Simulation summary

Sr8ZnBi5 [I-4], neutral H interstitial defect, 28-atom cell, μ_i = μ_i(pure element); DFT-LDA (remark: doubtful: it includes the strain energy of another functional's geometry); defect formation energy: -0.75 eV
AuCuIn2Sn4 [P3m1], neutral In-on-Sn antisite (next to 3 Cu), 32-atom cell, from the pure elements; DFT (PBEsol); defect formation energy: 0.00 eV